Simulation summary

F-decorated Σ5 (310)[001] symmetric tilt GB in face-centred cubic Cu (1.24 solute atoms per nm²) was studied in DFT (PBEsol) (remark: the same calculation in r2SCAN missed its lab check), where its min. E_seg, E(most stable segregation site) − E(most stable site in bulk Cu) equals -1.02 eV.